First-principles data

Crystal & Space group & Method & Result \\
\hline
Ca3Ge4 & P63/m & r²SCAN shifted to the HSE06 gap & long-wavelength index of refraction 4.43; clamped-ion dielectric permittivity ε(∞) 19.6; optical constant n at 589 nm 4.10; birefringence in the long-wavelength limit 0.205; birefringence at 589 nm 0.200; direct absorption onset at α = 1 μm⁻¹ 0.86 eV \\
ordered LaIr2Ge1.5Si0.5 & P-4m2 & r²SCAN & elastic constant C11 230 GPa; elastic constant C12 137 GPa; elastic constant C13 124 GPa; elastic constant C33 249 GPa; elastic constant C44 69.7 GPa; elastic constant C66 46.1 GPa \\
ZrRhGe & P-62m & r²SCAN & ħω_p (intraband, unscreened) 2.70 eV; minimum unscreened ħω_p over polarizations 2.30 eV; lowest volume plasmon energy Ep 18.59 eV; fraction of incident sunlight absorbed by an opaque specimen 48 %; daylight transmittance of a 10 nm film 21 %; width of the hyperbolic frequency range 0.00 eV \\
ordered Mg0.5Cd0.5Se0.5S0.5 & R3m & r²SCAN+rVV10 & elastic constant C11 84.1 GPa; elastic constant C12 43.9 GPa; elastic constant C13 38.9 GPa; elastic constant C33 91.4 GPa; elastic constant C44 14.4 GPa; elastic constant C14 -7.6 GPa \\
CoNi2B & Cmcm & r²SCAN & Fermi-level density of states 0.68 per eV per atom \\
CsWSbO6 & Ima2 & r²SCAN with spin–orbit coupling & VB spin splitting 0.00 meV; spin-orbit-induced spin splitting in the conduction band 36 meV; conduction band spin splitting parameter αc 0.29 eV Å \\
La2CuAg2 & Amm2 & r²SCAN & formation energy -0.22 eV per atom \\
ordered SrSe0.5S0.5 & P4/mmm & r²SCAN+rVV10 & K0 50 GPa \\
Li2CuHgCl6 & P1 & HSE06 & calculated minimum direct band gap 2.79 eV; calculated Eg^SOC 2.72 eV \\
C8H18Cl6N10P6 & P-1 & r²SCAN+rVV10 shifted to the HSE06 gap & long-wavelength index of refraction 1.73; clamped-ion dielectric permittivity ε(∞) 3.00; optical constant n at 589 nm 1.75; birefringence in the long-wavelength limit 0.016; birefringence at 589 nm 0.018; Abbe number (νd) 50 \\
Tl9GdTe6 & I4/m & r²SCAN+rVV10 & formation energy -0.57 eV per atom \\
CuSn & Cmcm & r²SCAN & (ρλ)_max (worst transport axis) 11.6 ×10⁻¹⁶ Ω m² \\
La4SbTeSe2 & Imma & r²SCAN+rVV10 & ħω_p (intraband, unscreened) 3.03 eV; minimum unscreened ħω_p over polarizations 2.81 eV; lowest volume plasmon energy Ep 10.91 eV; fraction of incident sunlight absorbed by an opaque specimen 58 %; daylight transmittance of a 10 nm film 61 %; width of the hyperbolic frequency range 0.00 eV \\
ZrTi2Pd4P4 & Pm & r²SCAN & average Zr Bader charge 1.77 e; average Ti Bader charge 1.52 e; average Pd Bader charge -0.36 e; average P Bader charge -0.84 e \\
Y2Ni17 & R-3m & r²SCAN & Y 4d orbital occupancy per atom 2.3; occupied Y 4d band centre relative to EF -2.89 eV; Ni 3d orbital occupancy per atom 8.8; occupied Ni 3d band centre relative to EF -2.18 eV \\
FeScO3 & Pnma & r²SCAN+U & energy above the ground-state hull 49 meV per atom; theoretical density 4.79 g/cm3 \\